shorted metal-ferroelectric-metal structure of Pca2_1 ZrO2(001) with Zr-terminated ZrN(111) as top and bottom electrodes, 8 cation planes thick, rock-salt ZrN strained to fit the film, abrupt single-domain model, polarization counted from cubic fluorite, at the interface that the polarization points toward
functional: r2SCAN+rVV10
remark: not checked against measurements; the electrode is strained by up to 6.2%; the film reconstructed here
N_contacts/A for O(film)–Zr(electrode): 22.5 per nm²
smallest interatomic separation between film-side O and electrode-side Zr: 2.20 Å
average O–Zr contact length (O in the film, Zr in the electrode): 2.30 Å
contact density N/A for Zr(film)–Zr(electrode) pairs: 27.5 per nm²
smallest d(Zr–Zr) between film and electrode: 3.03 Å
⟨d⟩ of Zr(film)–Zr(electrode) contacts: 3.48 Å